{"formula": "BaHgTe2", "sg": "I4/mcm", "xc": "HSE06 hybrid DFT", "calculated band-gap energy [eV]": 1.1}